Calculated properties

At the G0W0+BSE level, Sr<sub>7</sub>PbO<sub>8</sub> in #225 shows a refractive index at 589 nm with excitons of 2.146.
According to HSE06+BSE, YAlO3 in Pnma has a refractive index at 589 nm with excitons of 2.028. In experiments on it, the refractive index is 1.95.
At the G0W0+BSE level, ilmenite-type magnesium metagermanate in #148 shows a refractive index at 589 nm with excitons of 1.878. In experiments on MgGeO3 (phase not stated), the refractive index is 1.755 (at 589 nm, middle principal value).
According to HSE06+BSE, Mg4SnGeO8 in F-43m has a refractive index at 589 nm with excitons of 1.861.
According to G0W0+BSE, CaGa<sub>2</sub>SnO<sub>6</sub> in #148 has a refractive index at 589 nm with excitons of 1.924.
At the HSE06+BSE level, Na<sub>2</sub>CdSiSe<sub>3</sub>S in #8 shows a refractive index at 589 nm with excitons of 2.686.
At the HSE06+BSE level, rhombohedral BiAlO<sub>3</sub> in #161 shows a refractive index at 589 nm with excitons of 2.548.
At the HSE06+BSE level, Sr<sub>2</sub>Al<sub>2</sub>O<sub>5</sub> in #46 shows a refractive index at 589 nm with excitons of 1.893.
At the HSE06+BSE level, beryllium selenide in #164 shows a refractive index at 589 nm with excitons of 2.517.
According to G0W0+BSE, SrMg5Te2Se4 in C2 has a refractive index at 589 nm with excitons of 2.748.
At the HSE06+BSE level, MgGa<sub>2</sub>HfO<sub>6</sub> in #146 shows a refractive index at 589 nm with excitons of 2.063.
According to HSE06+BSE, Mg<sub>4</sub>In<sub>2</sub>AsPN<sub>8</sub> in #6 has a refractive index at 589 nm with excitons of 2.340.
At the HSE06+BSE level, AlGaGeO5 in Cmc21 shows a refractive index at 589 nm with excitons of 1.910.
According to HSE06+BSE, perovskite caesium calcium hydride has a refractive index at 589 nm with excitons of 2.072.
According to HSE06+BSE, cubic barium difluoride in #225 has a refractive index at 589 nm with excitons of 1.601. Experiment gives it a refractive index of 1.4744 (cubic, single crystal, at 589 nm, 298 K).
At the HSE06+BSE level, beryllium monosulfide in #164 shows a refractive index at 589 nm with excitons of 2.334.